## monoclinic Li$_{4}$CdN$_{2}$ [C2/m], under biaxial strain of -2.4% in the (0001) plane
MN15-L results
onset energy of strong light absorption (abs. coeff. 10/μm): 2.148 eV
optical reflectance for 589 nm light: 29.74 %
real part of the complex refractive index at 589 nm: 3.339
real part of the complex refractive index at 193 nm: 1.314
k (193 nm): 1.154

## RhNiAgIn3 [Amm2], +2% biaxial strain in the (001) plane
r2SCAN meta-GGA results
remark: doubtful
strain energy E$_{s}$: 7.560 meV per atom

## ZnSnSb2 [I-42d], -1% biaxial strain in the (110) plane
GGA-PBEsol results
calculated E$_{g}$: 0.00 eV
experiment: unstrained ZnSnSb2 (chalcopyrite, I-42d): band gap = 0.4 eV

## orthorhombic Sc$_{2}$Ge$_{3}$ [Immm]
GGA-PBEsol results
average volume per atom: 18.4 Å^3/atom